Computed values

HSE06-D3(BJ) on r2SCAN+rVV10 geometries predicts that a 5-layer stack of MoS2 in AbA CaC BcB CaC AbA stacking (anion positions in capital letters, lowest atomic plane first) (remark: not checked against measurements) has a potential step (top vacuum minus bottom vacuum) of 0.0 mV and a vertical 2D polarization (up is positive) of 0.000 pC/m.
DFT-r2SCAN gives an O atom (bonded to 3 In; 3.28 Å from the defect) at interstitial H (charge +1; as a hydroxyl; nearest metals Zn at 2.5 Å, Zn at 2.6 Å, Ga at 2.7 Å, In at 2.7 Å and In at 2.9 Å) in amorphous oxide with a metal composition of In:Ga:Zn = 2:2:1 (remark: such values missed their lab check; a learned potential made the glass) a ¹⁷O C_Q of 5.62 MHz and an asymmetry parameter of the nuclear quadrupole interaction of 0.50.
DFT-r2SCAN gives a Ga atom (bonded to 4 O; 3.98 Å from the defect) at interstitial H (charge +1; as a hydroxyl; nearest metals Ga at 2.2 Å, Ga at 2.3 Å, Ga at 2.6 Å, Ga at 2.8 Å and Ga at 3.4 Å) in amorphous gallium-zinc oxide (2:1 Ga:Zn) (remark: not checked against measurements; a learned potential made the glass; without the cell's charged background, about 0.2 eV higher per unit of positive charge; with the core hole its sign may differ) an initial-state Ga 1s binding energy relative to the average for gallium in the defect-free film of 0.10 eV and an initial-state gallium 1s core-electron binding energy minus that of the same atom without the defect of 0.06 eV.
optB88-vdW//rev-vdW-DF2 predicts that CH3C(CH3)N adsorbed on Mo(111) (remark: the same calculation in rev-vdW-DF2 missed its lab check) has a formation energy taking CH4(g), NH3(g) and H2(g) as reference states of 1.17 eV.
rev-vdW-DF2 gives epitaxial Ir lattice-matched in-plane to TiN(111), with a full layer of O at the positions of the next N atoms (remark: the same calculation in r2SCAN+rVV10 missed its lab check on wetting; an idealized termination) a film growth energy per atom for ML 1 with unstrained bulk metal as the reference (negative sign = wetting) of 2.74 eV, a ΔE per atom for adding monolayer 2 from unstrained bulk metal of 0.00 eV, a ΔE per atom for adding monolayer 3 from unstrained bulk metal of 0.25 eV, a surface energy change Δγ at 1 ML, with the film metal referenced to its bulk of 5.68 J/m^2 and an average energy per atom to desorb the whole first monolayer as free atoms of 4.97 eV.
transition-state theory on rev-vdW-DF2//r2SCAN+rVV10 gives the reaction MoO2Cl2 → MoO2Cl2* (between the inhibitors) at a full inhibitor layer of butyltrihydroxysilane (bound by Si(nBu)(OH)3 → SiC4H11O3* + ½ H2; 5.6 per nm²), less one molecule per cell, on clean TiN(100) (1.78 nm² supercell, gas pressure 10 Pa) (remark: not checked against measurements; from a constrained structure, not a true saddle; the top may be a constrained point on the way into the layer; with estimated vibrations) a common logarithm of the forward reaction rate coefficient (per second, from the adsorbed state) at 400 °C of 8.8.
rev-vdW-DF2 on r2SCAN+rVV10 geometries predicts that one He atom in Al2SiO5 in the amorphous state (diffusion bottleneck of a single cell, in an Al2Si3O5 ring, centered 1.67 Å from the closest atom of the guest-free glass, closest contact d(He–O) = 2.08 Å) (remark: not checked against measurements; a learned potential made the glass) has a permeation energy barrier ΔE_perm (top of the easiest pathway through the glass, with the free gas as zero) of 0.99 eV and a bottleneck energy of the easiest diffusion path through the glass, relative to the most stable site of 0.92 eV.
B3LYP-D4/C-PCM predicts that the first transition state in the aqueous oxidation of the Si-Si bond of Si(OH)-Si across the dimer of a nine-atom cage cut from Si(100) and capped with H (a cluster model of silicon) by peracetic acid (3 further explicit waters, etchant at 1 mol/L, multistep oxidation; at this point: Si-O forms and H transfer) has a Si–Si distance to the leaving group of 2.377 Å, a magnitude of the imaginary wavenumber of 126 cm⁻¹, a forming Si–O bond distance of 2.190 Å and a forming bond–leaving group bond angle of 84 deg.